DFT results

rock-salt ScN (space group Fm-3m) was studied in DFT-PBEsol, where its DOS within ~0.2 eV of E_F equals 0.029 states/eV per atom, its shear modulus (VRH average) equals 167.7 GPa, its polycrystalline Young's modulus (Hill) equals 399.1 GPa, its elastic stiffness constant C11 equals 431.1 GPa, its elastic stiffness constant C12 equals 106.1 GPa and its elastic stiffness constant C44 equals 171.2 GPa.
Mn6GaSn (space group P-6m2) (spins ferromagnetic) was studied in AM05, where its DOS within ~0.2 eV of E_F equals 1.471 states/eV per atom, its spin polarisation near the Fermi level equals 47.64 % and its maximum local spin moment equals 1.430 Bohr magnetons.
AgAl (space group R-3m) was studied in DFT (LDA), where its DOS within ~0.2 eV of E_F equals 0.311 states/eV per atom and its ⟨v_F⟩ equals 10.25 10⁵ m/s.
Within r²SCAN+SOC, IrRhAl6 (space group P-6m2) (on the lattice of IrRhCu6) is found to have a DOS within ~0.2 eV of E_F of 0.230 states/eV per atom.